Simulation summary

SrYAgSeS2 (#63) / r2SCAN shifted to the HSE06 gap / calculated absorption onset relative to the band gap: 0.28 eV / direct absorption edge (α = 10 μm⁻¹): 3.75 eV / absorption coefficient at 589 nm from direct transitions: 0.00 per μm / photovoltaic efficiency limit of a 0.5 μm film from direct optical transitions: 6.7 %